Simulation summary

adsorbed PF2 on Rh(100)
functional: rev-vdW-DF2
shortest bond from adsorbate P to surface Rh: 2.33 Å
F-P bond length within the adsorbate: 1.63 Å